First-principles data

r²SCAN+rVV10 predicts that octafluorocyclobutane adsorbed on bare Pt(111) (molecular adsorbate, areal density 0.94 nm⁻²) has a shortest nonbonded F···Pt distance between adsorbate F and surface Pt of 3.20 angstrom.